Simulation summary

| crystal | system | method | remark | core-level In 3d binding-energy shift (relative to its element's mean in the defect-free film) [eV] |
|---|---|---|---|---|
| a-InGaZnO₄ model prepared by cooling at 270 K/ps | In atom (neighbours O at 2.05, 2.10, 2.14, 2.16, 2.41 and 2.60 Å; nearest metal Zn at 2.91 Å; 3.26 Å from the defect) at interstitial H (charge +1; as a hydroxyl; nearest metals Zn at 2.3 Å, In at 2.5 Å, Zn at 2.8 Å, In at 2.9 Å and Zn at 3.1 Å) | LAK ΔSCF on r²SCAN geometries | not checked against measurements; a learned potential made the glass; without the cell's charged background, about 0.2 eV higher per unit of positive charge | 0.23 |